OsPt6Ni [P4/mmm, no. 123] was studied in PBEsol+DMFT, where its largest long-lived d-shell local moment in the paramagnetic state equals 0.441 μ_B, its highest instantaneous on-site magnetic moment of the d electrons equals 1.045 μ_B and its quasiparticle mass renormalisation equals 1.397.
MnBAsO [Pmc21] (at 3 GPa) was studied in PBEsol+DMFT, where its largest long-lived d-shell local moment in the paramagnetic state equals 4.037 μ_B and its highest instantaneous on-site magnetic moment of the d electrons equals 4.140 μ_B.